Calculated properties

Cd₄S₃Se [R3m], (0001) in-plane biaxial strain of -1% by DFT-PBE -> a-axis lattice constant 4.198 Å, cell length c 83.89 Å, ρ_calc 4.862 g/cm^3, average distance from each atom to its closest neighbor 2.574 Å, shortest S–neighbor distance in the first coordination shell 2.559 Å, maximum first-shell bond length around sulfur 2.571 Å